Calculated properties

## bare β-Si3N4(0001), surface N atom (bonded to 2 Si, and to C of the adsorbate; 0.3 Å below the adsorbate-free surface's top heavy atom; one of 2 alike) beside intact adsorbed CoCp(CO)2, coverage 0.67 per nm²
HSE06 ΔSCF on r²SCAN+rVV10 geometries results
remark: its lab check passed, but had no case like this; the surface is metastable, as it has a lower form
N 1s BE (vs. E_vac of the adsorbate-free surface, one-point calibration to experiment): 404.02 eV
N 1s CLS relative to the substrate component: 1.36 eV

## hydroxylated monoclinic HfO2(-111), with 2.3 terminal OH, 2.3 bridging OH and 2.3 H2O per nm², N atom (in C9H17N2Zr; bonded to 2 C and Zr; N-C 1.45 Å, N-Zr 2.10 Å) of the adsorbed product of the step O-H* + ZrCp(NMe2)3 → O-Zr(C5H5)(NMe2)2* + HNMe2, coverage 0.76 per nm²
HSE06 ΔSCF on r²SCAN+rVV10 geometries results
remark: its lab check passed, but had no case like this; the product may have lower forms
N 1s BE (vs. E_vac of the adsorbate-free surface, one-point calibration to experiment): 402.00 eV